First-principles data

When ordered In0.25Sc0.75N (space group C2/m) is calculated with GGA-PBEsol, the volume is 12 Å³ per atom. When LuLaO3 (space group R-3c) (external pressure of 16 GPa) is calculated with MACE-MPA-0 (machine-learned potential), the volume is 13 Å³ per atom. We ran GGA-PBEsol on Ru2TiTa (space group P4/mmm) ((100) biaxial strain, ε = -1.5%) and found that its volume is 15 Å³ per atom. When Ga4SbAs2P (space group P-42m) is calculated with PET-OMAD-S+D3(BJ) (machine-learned potential), the volume is 23 Å³ per atom.